* carbon (C) (Fd3̄m), vacancy–O complex (V_C–O_C), total magnetic moment 0 μB for q = +2 and 1 μB for q = +1: HISS (remark: may be a broken-symmetry spin state; such values missed their lab check) lattice relaxation energy in charge state +2, starting from the relaxed structure of charge state +1 0.13 eV, Huang–Rhys S of the final charge state +2 after a vertical transition at the geometry of charge state +1 1.5, effective phonon energy ħΩ in charge state +2, along the +2/+1 configuration coordinate 83 meV, lattice relaxation energy in charge state +1, starting from the relaxed structure of charge state +2 0.14 eV, Huang–Rhys S of the final charge state +1 after a vertical transition at the geometry of charge state +2 1.6, effective phonon energy ħΩ in charge state +1, along the +2/+1 configuration coordinate 87 meV
* MgO (Fm-3m), Ga on Mg's site, net spin 0 μB at charge +1 and 1 μB at charge 0: r²SCAN (remark: one charge is never the lowest (negative U); from an extrapolated curve; such values missed their lab check) lattice relaxation energy in charge state 0, starting from the relaxed structure of charge state +1 1.37 eV, Huang–Rhys S of the final charge state 0 after a vertical transition at the geometry of charge state +1 20
* wurtzite gallium nitride, N–In complex (Nᵢ–In_Ga), total magnetic moment 1 μB for q = +2 and 2 μB for q = +1: r²SCAN (remark: the pair isn't bound at some charges; one charge would lose its carrier to a band; from an extrapolated curve; such values missed their lab check) lattice relaxation energy in charge state +2, starting from the relaxed structure of charge state +1 0.59 eV, Huang–Rhys S of the final charge state +2 after a vertical transition at the geometry of charge state +1 16
* α-aluminum oxide, Tc dopant on an Al site (Tc_Al), total magnetic moment 1 μB for q = +3 and 2 μB for q = +2: HISS (remark: such values missed their lab check) lattice relaxation energy in charge state +3, starting from the relaxed structure of charge state +2 1.18 eV, Huang–Rhys S of the final charge state +3 after a vertical transition at the geometry of charge state +2 15, effective phonon energy ħΩ in charge state +3, along the +3/+2 configuration coordinate 70 meV, lattice relaxation energy in charge state +2, starting from the relaxed structure of charge state +3 1.23 eV, Huang–Rhys S of the final charge state +2 after a vertical transition at the geometry of charge state +3 15, effective phonon energy ħΩ in charge state +2, along the +3/+2 configuration coordinate 71 meV
* c-silicon, N–B complex (N_Si–B_Si), total magnetic moment 0 μB for q = 0 and 1 μB for q = -1: DD-r2SCAN (remark: such values missed their lab check) lattice relaxation energy in charge state 0, starting from the relaxed structure of charge state -1 0.08 eV, Huang–Rhys S of the final charge state 0 after a vertical transition at the geometry of charge state -1 2.3, effective phonon energy ħΩ in charge state 0, along the 0/-1 configuration coordinate 36 meV, lattice relaxation energy in charge state -1, starting from the relaxed structure of charge state 0 0.07 eV, Huang–Rhys S of the final charge state -1 after a vertical transition at the geometry of charge state 0 2.1, effective phonon energy ħΩ in charge state -1, along the 0/-1 configuration coordinate 33 meV
* w-aluminum nitride, W dopant on an Al site (W_Al), total magnetic moment 2 μB for q = +1 and 3 μB for q = 0: r²SCAN (remark: the spin is unsure; such values missed their lab check) lattice relaxation energy in charge state +1, starting from the relaxed structure of charge state 0 1.15 eV, Huang–Rhys S of the final charge state +1 after a vertical transition at the geometry of charge state 0 41, effective phonon energy ħΩ in charge state +1, along the +1/0 configuration coordinate 24 meV, lattice relaxation energy in charge state 0, starting from the relaxed structure of charge state +1 0.81 eV, Huang–Rhys S of the final charge state 0 after a vertical transition at the geometry of charge state +1 30, effective phonon energy ħΩ in charge state 0, along the +1/0 configuration coordinate 22 meV
* rutile TiO2 (P42/mnm), Cr on Ti's site, net spin 0 μB at charge +2 and 1 μB at charge +1: HSE06 (remark: a lower electronic state was found; depends on the cell's size; such values missed their lab check) lattice relaxation energy in charge state +2, starting from the relaxed structure of charge state +1 1.22 eV, Huang–Rhys S of the final charge state +2 after a vertical transition at the geometry of charge state +1 31, effective phonon energy ħΩ in charge state +2, along the +2/+1 configuration coordinate 34 meV, lattice relaxation energy in charge state +1, starting from the relaxed structure of charge state +2 1.11 eV, Huang–Rhys S of the final charge state +1 after a vertical transition at the geometry of charge state +2 42, effective phonon energy ħΩ in charge state +1, along the +2/+1 configuration coordinate 22 meV
* HZO (HfZrO₄) (Pc), vacancy–Y complex (V_O–Y_Zr), O site, CN = 1 Hf + 2 Zr, ⟨d⟩ = 2.11 Å, M = 1 μB (q = 0) and 0 μB (q = -1), metastable geometry for q = -1: HSE06 (remark: the pair isn't bound at some charges; such values missed their lab check) lattice relaxation energy in charge state 0, starting from the relaxed structure of charge state -1 0.92 eV, Huang–Rhys S of the final charge state 0 after a vertical transition at the geometry of charge state -1 24, effective phonon energy ħΩ in charge state 0, along the 0/-1 configuration coordinate 31 meV, lattice relaxation energy in charge state -1, starting from the relaxed structure of charge state 0 0.86 eV, Huang–Rhys S of the final charge state -1 after a vertical transition at the geometry of charge state 0 22, effective phonon energy ħΩ in charge state -1, along the 0/-1 configuration coordinate 30 meV
* baddeleyite-type hafnia, Si–C complex (Si_Hf–C_O), at the O site with 4 Hf neighbors (average distance 2.20 Å), spin moment 1 μB in the +1 charge state and 0 μB in the 0 charge state: HISS (remark: it has rearranged away from the named sites; one charge is never the lowest (negative U); such values missed their lab check) lattice relaxation energy in charge state +1, starting from the relaxed structure of charge state 0 1.31 eV, Huang–Rhys S of the final charge state +1 after a vertical transition at the geometry of charge state 0 34, effective phonon energy ħΩ in charge state +1, along the +1/0 configuration coordinate 33 meV, lattice relaxation energy in charge state 0, starting from the relaxed structure of charge state +1 1.23 eV, Huang–Rhys S of the final charge state 0 after a vertical transition at the geometry of charge state +1 34, effective phonon energy ħΩ in charge state 0, along the +1/0 configuration coordinate 31 meV
* zincblende gallium phosphide, Sn dopant on a P site (Sn_P), total magnetic moment 2 μB for q = +1 and 1 μB for q = 0: HISS (remark: the spin is unsure; such values missed their lab check) lattice relaxation energy in charge state +1, starting from the relaxed structure of charge state 0 0.23 eV, Huang–Rhys S of the final charge state +1 after a vertical transition at the geometry of charge state 0 11, effective phonon energy ħΩ in charge state +1, along the +1/0 configuration coordinate 19 meV, lattice relaxation energy in charge state 0, starting from the relaxed structure of charge state +1 0.29 eV, Huang–Rhys S of the final charge state 0 after a vertical transition at the geometry of charge state +1 12, effective phonon energy ħΩ in charge state 0, along the +1/0 configuration coordinate 24 meV
* β-silicon nitride, H–vacancy complex (Hᵢ–V_N), 3-fold Si-coordinated N site, mean distance 1.73 Å, total magnetic moment 1 μB for q = +1 and 0 μB for q = 0, metastable configuration for q = +1: HISS (remark: one charge is never the lowest (negative U); such values missed their lab check) lattice relaxation energy in charge state +1, starting from the relaxed structure of charge state 0 1.59 eV, Huang–Rhys S of the final charge state +1 after a vertical transition at the geometry of charge state 0 40, effective phonon energy ħΩ in charge state +1, along the +1/0 configuration coordinate 36 meV, lattice relaxation energy in charge state 0, starting from the relaxed structure of charge state +1 1.86 eV, Huang–Rhys S of the final charge state 0 after a vertical transition at the geometry of charge state +1 36, effective phonon energy ħΩ in charge state 0, along the +1/0 configuration coordinate 47 meV
* alpha-quartz GeO2 (P3121), F on O's site, net spin 0 μB at charge +1 and 1 μB at charge 0: DD-r2SCAN (remark: one charge is never the lowest (negative U); from an extrapolated curve; such values missed their lab check) lattice relaxation energy in charge state 0, starting from the relaxed structure of charge state +1 2.32 eV
* 4H-SiC (P63mc), C on Si's site next to Cl on C's site, on the hexagonal site of C and the quasi-cubic site of Si, net spin 0 μB at charge +1 and 1 μB at charge 0: HSE06 (remark: depends on the cell's size; such values missed their lab check) lattice relaxation energy in charge state +1, starting from the relaxed structure of charge state 0 0.71 eV, Huang–Rhys S of the final charge state +1 after a vertical transition at the geometry of charge state 0 13, effective phonon energy ħΩ in charge state +1, along the +1/0 configuration coordinate 51 meV, lattice relaxation energy in charge state 0, starting from the relaxed structure of charge state +1 0.50 eV, Huang–Rhys S of the final charge state 0 after a vertical transition at the geometry of charge state +1 9.7, effective phonon energy ħΩ in charge state 0, along the +1/0 configuration coordinate 46 meV
* monoclinic ZrO2 (P21/c), Se on O's site, on the O site with 4 Zr neighbours at a mean 2.21 Å, net spin 0 μB at charge +4 and 1 μB at charge +3, in a metastable form at charge +3: DD-r2SCAN (remark: it has rearranged away from the named sites; one charge is never the lowest (negative U); such values missed their lab check) lattice relaxation energy in charge state +4, starting from the relaxed structure of charge state +3 2.21 eV, Huang–Rhys S of the final charge state +4 after a vertical transition at the geometry of charge state +3 49, effective phonon energy ħΩ in charge state +4, along the +4/+3 configuration coordinate 43 meV, lattice relaxation energy in charge state +3, starting from the relaxed structure of charge state +4 1.92 eV, Huang–Rhys S of the final charge state +3 after a vertical transition at the geometry of charge state +4 61, effective phonon energy ħΩ in charge state +3, along the +4/+3 configuration coordinate 29 meV
* α-quartz silica (P3₂21), vacancy–Zr complex (V_O–Zr_Si), net magnetization 0 μB (q = +2), 1 μB (q = +1), metastable geometry for q = +1: HSE06 (remark: it has rearranged away from the named sites; one charge is never the lowest (negative U); an unsure charge correction; such values missed their lab check) lattice relaxation energy in charge state +2, starting from the relaxed structure of charge state +1 1.26 eV, lattice relaxation energy in charge state +1, starting from the relaxed structure of charge state +2 1.89 eV
* zincblende gallium arsenide (F4̄3m), vacancy–Te complex (V_As–Te_As), total magnetic moment 1 μB for q = +1 and 0 μB for q = 0: HSE06 (remark: one charge is never the lowest (negative U); such values missed their lab check) lattice relaxation energy in charge state 0, starting from the relaxed structure of charge state +1 0.49 eV
* ceria (cerium dioxide), O vacancy (V_O), total magnetic moment 0 μB for q = +2 and 1 μB for q = +1: DD-r2SCAN (remark: such values missed their lab check) lattice relaxation energy in charge state +2, starting from the relaxed structure of charge state +1 0.69 eV, Huang–Rhys S of the final charge state +2 after a vertical transition at the geometry of charge state +1 11, effective phonon energy ħΩ in charge state +2, along the +2/+1 configuration coordinate 58 meV, effective phonon energy ħΩ in charge state +1, along the +2/+1 configuration coordinate 46 meV, spectral width of the emission at T = 0 K (h⁺ capture, initial q = +1) 0.50 eV
* zinc-blende CdTe (F-43m), Ru on Cd's site, net spin 4 μB at charge 0 and 3 μB at charge -1: HSE06 (remark: such values missed their lab check) lattice relaxation energy in charge state 0, starting from the relaxed structure of charge state -1 0.13 eV, Huang–Rhys S of the final charge state 0 after a vertical transition at the geometry of charge state -1 9.6, effective phonon energy ħΩ in charge state 0, along the 0/-1 configuration coordinate 12 meV, lattice relaxation energy in charge state -1, starting from the relaxed structure of charge state 0 0.14 eV, Huang–Rhys S of the final charge state -1 after a vertical transition at the geometry of charge state 0 9.5, effective phonon energy ħΩ in charge state -1, along the 0/-1 configuration coordinate 13 meV
* cubic yttria, Cu dopant on an Y site (Cu_Y), at the Y site with 6 O neighbors (average distance 2.28 Å), spin moment 2 μB in the +2 charge state and 1 μB in the +1 charge state: HSE06 (remark: the same atoms are lower as another defect; from an extrapolated curve; such values missed their lab check) lattice relaxation energy in charge state +2, starting from the relaxed structure of charge state +1 1.06 eV, Huang–Rhys S of the final charge state +2 after a vertical transition at the geometry of charge state +1 27
* zincblende SiGe, O–vacancy complex (Oᵢ–V_Si), alloy with ordered site occupancy, spin-only moment 0 μ_B at charge state 0, 1 μ_B at charge state -1: DD-r2SCAN (remark: the same atoms are lower as another defect; such values missed their lab check) lattice relaxation energy in charge state 0, starting from the relaxed structure of charge state -1 0.10 eV, Huang–Rhys S of the final charge state 0 after a vertical transition at the geometry of charge state -1 7.3, effective phonon energy ħΩ in charge state 0, along the 0/-1 configuration coordinate 14 meV, lattice relaxation energy in charge state -1, starting from the relaxed structure of charge state 0 0.11 eV, Huang–Rhys S of the final charge state -1 after a vertical transition at the geometry of charge state 0 7.8, effective phonon energy ħΩ in charge state -1, along the 0/-1 configuration coordinate 14 meV
* h-boron nitride (P6₃/mmc), antisite B on the N sublattice (B_N), total magnetic moment 1 μB for q = -1 and 0 μB for q = -2: DD-r2SCAN (remark: such values missed their lab check) lattice relaxation energy in charge state -1, starting from the relaxed structure of charge state -2 1.32 eV, lattice relaxation energy in charge state -2, starting from the relaxed structure of charge state -1 0.89 eV
* bixbyite indium(III) oxide (Ia3̄), H–F complex (Hᵢ–Fᵢ), total magnetic moment 1 μB for q = +1 and 0 μB for q = 0: HISS (remark: from an extrapolated curve; such values missed their lab check) lattice relaxation energy in charge state +1, starting from the relaxed structure of charge state 0 0.99 eV, Huang–Rhys S of the final charge state +1 after a vertical transition at the geometry of charge state 0 34
* beta-gallium(III) oxide (C2/m), S dopant on an O site (S_O), 3-fold Ga-coordinated O site, mean distance 1.91 Å, total magnetic moment 0 μB for q = +4 and 1 μB for q = +3, metastable configuration for q = +4: HSE06 (remark: it has rearranged away from the named sites; the same atoms are lower as another defect; a lower electronic state was found; one charge is never the lowest (negative U); from an extrapolated curve; such values missed their lab check) lattice relaxation energy in charge state +3, starting from the relaxed structure of charge state +4 2.56 eV
* IGZO (InGaZnO₄) (P2/m), vacancy–Si complex (V_In–Si_Ga), cation-ordered structure, In site coordinated by 6 O, average distance 2.19 Å, total magnetic moment 2 μB for q = +2 and 1 μB for q = +1: r²SCAN (remark: the same atoms are lower as another defect; such values missed their lab check) lattice relaxation energy in charge state +1, starting from the relaxed structure of charge state +2 1.56 eV
* tetragonal STO, Pd dopant on a Ti site (Pd_Ti), total magnetic moment 0 μB for q = 0 and 1 μB for q = -1: HISS (remark: depends on the cell's size; may include a distortion of the host itself; such values missed their lab check) lattice relaxation energy in charge state 0, starting from the relaxed structure of charge state -1 1.33 eV, Huang–Rhys S of the final charge state 0 after a vertical transition at the geometry of charge state -1 39, effective phonon energy ħΩ in charge state 0, along the 0/-1 configuration coordinate 28 meV, lattice relaxation energy in charge state -1, starting from the relaxed structure of charge state 0 1.40 eV, Huang–Rhys S of the final charge state -1 after a vertical transition at the geometry of charge state 0 40, effective phonon energy ħΩ in charge state -1, along the 0/-1 configuration coordinate 30 meV
* hexagonal lanthana, vanadium dopant on a La site, total magnetic moment 2 μB for q = 0 and 3 μB for q = -1: HISS (remark: from an extrapolated curve; such values missed their lab check) lattice relaxation energy in charge state -1, starting from the relaxed structure of charge state 0 1.78 eV
* zirconium silicate (ZrSiO₄) (I4₁/amd), Zr vacancy (V_Zr), total magnetic moment 1 μB for q = -1 and 0 μB for q = -2: HISS (remark: one charge is never the lowest (negative U); such values missed their lab check) lattice relaxation energy in charge state -1, starting from the relaxed structure of charge state -2 1.62 eV, Huang–Rhys S of the final charge state -1 after a vertical transition at the geometry of charge state -2 32, effective phonon energy ħΩ in charge state -1, along the -1/-2 configuration coordinate 45 meV, lattice relaxation energy in charge state -2, starting from the relaxed structure of charge state -1 1.69 eV, Huang–Rhys S of the final charge state -2 after a vertical transition at the geometry of charge state -1 29, effective phonon energy ħΩ in charge state -2, along the -1/-2 configuration coordinate 54 meV